Within OFR2, LaYRuPd [F-43m] is found to have an average DOS within approximately ±0.2 eV of the Fermi level of 0.580 states/eV per atom and a Fermi velocity averaged over the Fermi surface of 3.717 10⁵ m/s.
Within r2SCAN+D3(BJ), Au2ZrAl [P4/mmm] (remark: doubtful) is found to have an average DOS within approximately ±0.2 eV of the Fermi level of 0.596 states/eV per atom and a Fermi velocity averaged over the Fermi surface of 6.036 10⁵ m/s.
Within PBEsol, Si5C [I-4m2] is found to have an average DOS within approximately ±0.2 eV of the Fermi level of 0.068 states/eV per atom.
Within vdW-DF-C09, intermetallic Pd3Zn2Al [Cmmm] (constrained to the Cu3Zn2Al lattice) is found to have an average DOS within approximately ±0.2 eV of the Fermi level of 0.348 states/eV per atom.
intermetallic Sr2CuAl [R3m] was studied in OFR2, where its average DOS within approximately ±0.2 eV of the Fermi level equals 0.937 states/eV per atom and its Fermi velocity averaged over the Fermi surface equals 3.236 10⁵ m/s.
intermetallic Zr2PdAu [Fm-3m] was studied in LDA (VWN), where its average DOS within approximately ±0.2 eV of the Fermi level equals 1.174 states/eV per atom and its Fermi velocity averaged over the Fermi surface equals 3.956 10⁵ m/s.
Within HSE06, Ba3GeN [Pm-3m] is found to have an average DOS within approximately ±0.2 eV of the Fermi level of 1.258 states/eV per atom.
Within r2SCAN, PdNiIn2 [Fm-3m] is found to have an average DOS within approximately ±0.2 eV of the Fermi level of 0.384 states/eV per atom, a Fermi velocity averaged over the Fermi surface of 9.094 10⁵ m/s, a VRH shear modulus G of 34.60 GPa, a Hill-averaged Young's modulus of 95.61 GPa, a C11 of 156.0 GPa and a C12 of 123.9 GPa.
Within r2SCAN+SOC, Sr2Cu [I4/mmm] (on the lattice of Sr2Au) (remark: doubtful) is found to have an average DOS within approximately ±0.2 eV of the Fermi level of 0.905 states/eV per atom and a Fermi velocity averaged over the Fermi surface of 4.224 10⁵ m/s.
La2PdZnAs2O2 [P-4m2] (uniaxial [100] strain of +1.6%, laterally clamped) was studied in HSE06, where its average DOS within approximately ±0.2 eV of the Fermi level equals 0.346 states/eV per atom, its strain energy Es equals 2.274 meV per atom and its uniaxial stress (+ tensile, − compressive) equals 2.363 GPa.
the calcium silver gallium silicide CaAgGa2Si [Imm2] was studied in LDA, where its average DOS within approximately ±0.2 eV of the Fermi level equals 0.212 states/eV per atom.
Within HSE06, ScSbSe [P4/nmm] (+4.5% uniaxial strain along [001], other dimensions held) is found to have an average DOS within approximately ±0.2 eV of the Fermi level of 0.358 states/eV per atom, a strain energy Es of 14.37 meV per atom and a uniaxial stress (+ tensile, − compressive) of 4.049 GPa.
Within HSE06, intermetallic Pd3Al [P63/mmc] (constrained to the Ag3Al lattice) is found to have an average DOS within approximately ±0.2 eV of the Fermi level of 0.304 states/eV per atom.
intermetallic PtPdAgGa [P4mm] was studied in M06-SX, where its average DOS within approximately ±0.2 eV of the Fermi level equals 0.192 states/eV per atom and its Fermi velocity averaged over the Fermi surface equals 12.90 10⁵ m/s.
intermetallic La2CuGa [Pmm2] was studied in WC, where its average DOS within approximately ±0.2 eV of the Fermi level equals 0.728 states/eV per atom and its Fermi velocity averaged over the Fermi surface equals 2.989 10⁵ m/s.
Y2CuZnAs2O2 [P-4m2] (+2.4% biaxial strain in the (110) plane, other dimensions held) was studied in r2SCAN, where its average DOS within approximately ±0.2 eV of the Fermi level equals 0.177 states/eV per atom, its strain energy Es equals 11.05 meV per atom and its mean in-plane stress (negative in compression) equals 4.128 GPa.
Within WC, intermetallic MgTaNi2 [Fm-3m] is found to have an average DOS within approximately ±0.2 eV of the Fermi level of 0.868 states/eV per atom and a Fermi velocity averaged over the Fermi surface of 3.182 10⁵ m/s.
Within r2SCAN, intermetallic InZnGaAl2 [I4mm] is found to have an average DOS within approximately ±0.2 eV of the Fermi level of 0.319 states/eV per atom, a directionally averaged bare plasma frequency of 7.335 eV, an intraband plasma energy for polarisation parallel to the basal plane of 7.969 eV, a bare c-axis plasma frequency ωp,c of 5.866 eV, a (ρλ)_avg over directions of 11.30 10⁻¹⁶ Ω m² and an ab-plane ρ × λ of 9.958 10⁻¹⁶ Ω m².
the palladium aluminum oxide PdAlO2 [P63/mmc] was studied in AM05, where its average DOS within approximately ±0.2 eV of the Fermi level equals 0.124 states/eV per atom.
intermetallic TaNi2Ga [P4/mmm] (constrained to the VNi2Ga lattice) was studied in vdW-DF-C09, where its average DOS within approximately ±0.2 eV of the Fermi level equals 0.617 states/eV per atom and its Fermi velocity averaged over the Fermi surface equals 4.788 10⁵ m/s.
Within r2SCAN, B3Al2P4As [R3m] is found to have an average DOS within approximately ±0.2 eV of the Fermi level of 0.069 states/eV per atom.
the niobium titanium nitride NbTiN2 [Pmc21] was studied in r2SCAN+D3(BJ)+SOC, where its average DOS within approximately ±0.2 eV of the Fermi level equals 0.569 states/eV per atom.
intermetallic V3In [Pm-3n] was studied in r2SCAN, where its average DOS within approximately ±0.2 eV of the Fermi level equals 1.810 states/eV per atom.
intermetallic Ti3Ir2Pt [P4/mmm] (+2.4% biaxial (001) strain at constant perpendicular cell length) was studied in PBEsol, where its average DOS within approximately ±0.2 eV of the Fermi level equals 1.092 states/eV per atom, its strain energy Es equals 26.66 meV per atom and its mean in-plane stress (negative in compression) equals 11.07 GPa.